crystal & space group & case & method & remark & result \\
\hline
CuAl2 & I4/mcm & (310) surface, outer planes as cut: Cu2/Al/Al/Al at depths of 0.0/0.3/0.4/1.6 Å, axes: 6.0 × 6.0 × 4.9 Å & r²SCAN+rVV10//rev-vdW-DF2 & not checked against measurements; in this method the crystal is unstable against its neighbouring phases & surface energy (at mid-range chemical potentials) 1.78 J/m2 \\
cubic indium sesquioxide & - & Ba at the In position, on the 8a site with 6 O neighbours at a mean 2.18 Å & r2SCAN meta-GGA & - & distance from the Ba atom to its nearest neighbour, O (charge 0) 2.50 Å; displacement of the Ba atom from the lattice site (charge 0) 0.42 Å; distance from the Ba atom to its nearest neighbour, O (charge -1) 2.51 Å; displacement of the Ba atom from the lattice site (charge -1) 0.51 Å \\
the reaction Ti(N(CH3)2)2(C2H5)Cl* → Ti(N(CH3)2)2(C2H4)Cl* + H* on Al-terminated γ-TiAl(110) & - & - & optB88-vdW//rev-vdW-DF2 & the same calculation in rev-vdW-DF2 missed its lab check; further bonds break past the saddle & activation barrier from the adsorbed reactant 0.57 eV \\
isolated neutral Al–K atom pair & - & lowest electronic state found, relative to the separate atoms & scalar-relativistic r²SCAN & not checked against measurements & interaction energy (0.4 Å apart) 1164.2 eV; interaction energy (0.45 Å apart) 844.1 eV; interaction energy (0.5 Å apart) 624.1 eV; interaction energy (0.6 Å apart) 365.9 eV; interaction energy (0.7 Å apart) 233.5 eV; interaction energy (0.8 Å apart) 159.5 eV \\
monoclinic (P21/c) HfO2 with Y on 6.25% of the cation sites and compensating vacancies on 1.56% of the O sites & - & stress-free, one quasi-random Hf30Y2O63 cell & HSE06 on r²SCAN+rVV10 geometries & not checked against measurements & calculated band gap (counting any defect levels) 5.10 eV \\
slab model of the orthorhombic Pca21 ZrO$_2$ (011) surface (free-standing, 8 cation layers) & - & polar axis c, with 1 × (O replaced by 2 Cl) on each face per 38 Å² cell, faces named by its polarization as cut & r²SCAN+rVV10 & not checked against measurements; the film left that phase as it relaxed, and what it became depends on the search & mean bond length of Cl bound to 1 cation (at the polarization's negative face) 2.38 Å; mean Bader charge of Cl bound to 1 cation (at the polarization's negative face) -0.64 e; mean bond length of Cl bound to 2 cations (at the polarization's negative face) 2.72 Å; mean Bader charge of Cl bound to 2 cations (at the polarization's negative face) -0.71 e; mean bond length of O bound to 3 cations (at the polarization's negative face) 2.09 Å; mean Bader charge of O bound to 3 cations (at the polarization's negative face) -1.29 e \\
hexagonal La2O3 & P-3m1 & interstitial W & HSE06 hybrid DFT & a lower state may be missing; a further charge may be stable; this method missed its lab check & highest stable charge 6 e; lowest stable charge 0.00 e \\
non-crystalline Ga-Zn oxide of metal composition Ga:Zn = 1:5 & - & O atom (bonded to 4 Zn; 2.83 Å from the defect) at an O vacancy holding one H (charge -1; as H on metal; the missing O was bonded to 4 Zn; nearest metals Zn at 1.8 Å, Zn at 1.8 Å, Zn at 2.2 Å, Zn at 2.7 Å and Zn at 3.3 Å) & LAK on r²SCAN geometries & such values missed their lab check; a learned potential made the glass; metals trap two of the electrons, and in HSE06 such forms are almost never as stable as charge +1; the sign means little, as η is near 1 & quadrupole coupling C_Q of ¹⁷O -2.04 MHz \\